## Fe2Al [I41/amd], (110) surface, 3.8 Å film
HISS results
remark: doubtful
spin polarisation near the Fermi level: 48.00 %

## rhombohedral Ag₃CuCo₂Sn₂ [R3̄m], substitutional Zn impurity at the Cu site (Zn(Cu)), 1 out of 4
DFT-HSE06 results
remark: doubtful
spin polarisation near the Fermi level: -7.20 %
net spin moment of the cell: 15.59 μB
largest spin moment on one atom: 2.004 μB

## Ti₂Pd₂In, slab cut parallel to the (100) plane, slab thickness of about 11 Å, indexed in the ordered cell, Pd atoms nearest the surface replaced with Pt
DFT-r2SCAN results
spin polarisation near the Fermi level: 19.15 %
largest spin moment on one atom: 1.065 μB

## Sr3LaFe4O12 [Im-3m]
mBEEF results
remark: doubtful
spin polarisation near the Fermi level: -10.44 %